| Crystal | Space group | Case | Method | Remark | Result | measured |
|---|---|---|---|---|---|---|
| Ru2CoNi(110) | Pmmm, orthorhombic | 4.2 Å film | DFT-PBE | doubtful | magnetization M 0.3 μB per atom | - |
| YLuN2 | P4/mmm, tetragonal | - | DFT-PBE | - | shear modulus (VRH average) 131.8 GPa; modulus of elasticity (Hill average) 313.6 GPa; enthalpy of mixing ΔH_mix from the Fm-3m end members YN and LuN 20.71 meV per atom; Poisson's ratio (Voigt–Reuss–Hill average) 0.189; longitudinal sound velocity v_l (polycrystalline) 6.311 km/s; transverse acoustic velocity v_T in polycrystalline form 3.907 km/s | - |
| CaNi2Si2 | I4/mmm, tetragonal | neutral missing Ni atom (V_Ni), 25-atom cell | DFT-PBE | - | average outward displacement of the defect's nearest neighbors -0.109 angstrom; largest atomic shift in the host crystal 0.139 angstrom | - |
| Hg2SSe | P63mc | (10-10) surface, 3.8 Å film | hybrid DFT (HSE06) | - | electron affinity (EA) 4.6 eV | - |
| EuSrAsI | R3m | (11-20) surface, 8.9 Å film | DFT-PBEsol | - | surface formation energy 0.7 J m-2 | - |
| GeSi5 | Imm2 | (100) surface, 3.9 Å film, hydrogen-capped | PBE0@PBE | - | electron affinity (EA) 2.3 eV | - |
| Si4C3Ge | P-43m, cubic | substitutional B on the Si site (B_Si), 1 in 32 | PET-MAD-S 1.6 (machine-learned potential) | - | substitution energy E_sub 1.1 eV | - |
| NaCl-type tin selenide(001) | - | 9.0 Å film | DFT (r2SCAN) | - | mean NN distance 2.895 angstrom; vertical distance between the film's topmost and bottommost nuclei 5.803 angstrom; closest atom–atom distance 2.889 angstrom | - |
| sodium orthostannate | P-1, triclinic | - | B3LYP | - | calculated widest band gap in the vicinity of the Fermi level 4.048 eV; calculated energy gap between occupied and unoccupied states 4.048 eV | - |
| ordered CoGe0.5Si0.5(100) | C2/m, monoclinic | 5.8 Å film | DFT (r2SCAN) | - | average DOS within approximately ±0.2 eV of the Fermi level 0.697 states/eV per atom | - |
| Hf3TiC2N2 | R3m, rhombohedral | neutral missing Hf atom (V_Hf) (site 1 of 3), 32-atom cell | DFT (r2SCAN) | - | average DOS within approximately ±0.4 eV of the Fermi level 0.166 states/eV per atom | - |
| zinc-blende aluminum arsenide(110) | - | 10.1 Å film | DFT-PBE | - | electron affinity (EA) 4.5 eV | AlAs (F-43m): electron affinity 3.5 eV (approximate value) |